## Pt3Bi2Se2 (space group I213), (110) slab, alternative termination
r²SCAN results
E_surf: 0.59 J/m^2

## SmAlO3 (samarium orthoaluminate) (space group R-3c), (01-15) slab
r²SCAN results
E_surf: 1.80 J/m^2

## ThSi (thorium monosilicide) (space group Cmcm), (010) slab
PBE results
E_surf: 1.16 J/m^2

## NaAlSi (space group P4/nmm), (001) slab
r²SCAN results
E_surf: 0.27 J/m^2

## Zr2AlSb3 (space group P-4m2), (001) slab
r2SCAN+rVV10 results
E_surf: 0.95 J/m^2

## κ-Co3AlC (space group Pm-3m), (111) slab
r²SCAN results
E_surf: 2.42 J/m^2

## B2 RhZn, (211) slab
r²SCAN results
E_surf: 2.12 J/m^2

## Au2ZrSn (space group Fm-3m), (111) slab
r²SCAN results
E_surf: 0.47 J/m^2

## BaAlSi (space group P63/mmc), (10-11) slab
r2SCAN+rVV10 results
E_surf: 0.96 J/m^2

## IrBe (space group Pm-3m), (100) surface, another cut
r²SCAN results
E_surf: 2.67 J/m^2

## BaSrPt (space group F-43m), (111) surface
r2SCAN+rVV10 results
E_surf: 0.50 J/m^2

## Zr4Te3 (space group C2/m), (101) slab
r2SCAN+rVV10 results
E_surf: 0.50 J/m^2

## Ba3MgS3Cl2 (space group Pnma), (100) slab, alternative termination
r2SCAN+rVV10 results
E_surf: 0.53 J/m^2

## CaBi2 (space group Cmcm), (010) slab
PBE results
E_surf: 0.40 J/m^2

## BaIrP (space group P213), (110) surface
PBE results
E_surf: 0.81 J/m^2

## In2O3 (indium(III) oxide) (space group P-3m1), (0001) slab
r2SCAN+rVV10 results
E_surf: 0.56 J/m^2

## ScHf10N12 (space group R3m), (0001) slab
r²SCAN results
E_surf: 0.14 J/m^2

## Ce2Os (space group I4/mmm), (001) slab
PBE results
E_surf: 0.83 J/m^2

## LiRh6As4 (space group P-6m2), (10-11) surface
r²SCAN results
E_surf: 1.28 J/m^2

## Pd2B2O (space group I4/mmm), (112) slab
PBE results
E_surf: 0.96 J/m^2

## Ba2AlTaO6 (barium aluminum tantalate) (space group Fm-3m), (110) slab
r²SCAN results
E_surf: 1.27 J/m^2

## SrB4O7 (strontium tetraborate) (space group Pmn21), (110) slab
r²SCAN results
E_surf: 1.09 J/m^2

## KCu2S2 (space group I4/mmm), (001) slab
PBE results
E_surf: 0.28 J/m^2

## cubic inverse perovskite Ca3SiO, (110) slab, alternative termination
PBE results
E_surf: 1.31 J/m^2

## Ca3Ag2Si4 (space group P-62m), (11-21) slab
r²SCAN results
E_surf: 0.90 J/m^2

## NaAlGe (space group P4/nmm), (001) slab
r²SCAN results
E_surf: 0.26 J/m^2

## ScAlF6 (space group R-3), (01-12) slab
r2SCAN+rVV10 results
E_surf: 0.93 J/m^2

## Ca2PtGe (space group Amm2), (001) slab
r²SCAN results
E_surf: 0.63 J/m^2

## LiPaN2 (space group Fm-3m), (311) slab
r2SCAN+rVV10 results
E_surf: 0.92 J/m^2

## La3Mg3Ni2Au (space group Pnma), (110) surface, no spin
r²SCAN results
E_surf: 0.93 J/m^2

## LaRh (space group Cmcm), (010) slab
PBE results
E_surf: 0.65 J/m^2

## BaPtCu (space group P63/mmc), (0001) slab
r²SCAN results
E_surf: 0.92 J/m^2